Computed values

At the DFT-PBEsol level, the (100) face of ZnTl2F4 (I4/mmm) (thickness t = 6.2 Å) shows a calculated band gap of 2.95 eV.
At the PET-OMat-S (machine-learned potential) level, phosphorus on the selenium site in AuTlSe (C2/m) (1 out of 12) (remark: doubtful: it relaxed to a cell whose proportions differ from the given one's by over 8%) shows a ΔE_sub of 1.18 eV.
At the DFT (LDA) level, Sn2Al3CoLa3 (P-62m) shows a near-Fermi-level density of states (DOS, window half-width ≈ 0.2 eV) of 0.558 states/eV per atom.
At the DFT-HSE06 level, zinc on the indium site (9-fold site) in In3La5O (Fmmm) (1 out of 12) (remark: doubtful: the average over energy may be far from the value at the Fermi level itself, and can even change the other way) shows a near-Fermi-level density of states (DOS, window half-width ≈ 0.4 eV) of 0.654 states/eV per atom.